DFT results

Within MACE-MPA-0+D3(BJ) (machine-learned potential), In6TeSe2S3 (space group P3m1, No. 156) is found to have a softest optical mode frequency at q = 0 (negative if unstable) of 12.42 1/cm.

Within WC, PbFBr (space group P4/nmm, No. 129) (remark: doubtful: it includes the strain energy of another functional's geometry) is found to have a relative energy vs. the Cmcm polymorph of -52.21 meV per atom.

Pb2Ta2O7 (space group Fd-3m) (on the lattice of Ca2Ta2O7) was studied in r2SCAN, where its bulk modulus equals 232 GPa.

lithium ytterbium oxide (LiYbO2) (space group I41/amd, No. 141) was studied in TASK (remark: 4f levels left out), where its calculated minimum direct band gap equals 6.779 eV.

Within HSE06, RhNi4 (space group I4/mmm, No. 139) (remark: doubtful: it includes the strain energy of another functional's geometry) is found to have a ΔHf of -0.04 eV/atom.

Within HSE06, Mg3Zn3S4Se2 (space group P3m1, No. 156) (-1% strain applied along the [1-100] axis) is found to have an average electron effective mass of 0.21 mₑ.

CdZn5Se4Te2 (space group P31m, No. 157) was studied in r2SCAN, where its mh* (harmonic average over directions) equals 0.296 mₑ.

CrNi2Ga (space group P4/mmm, No. 123) was studied in PBEsol+DMFT, where its long-time d-shell moment in the paramagnet (maximum over sites) equals 3.502 μB and its max. d-shell μ_inst equals 3.740 μB.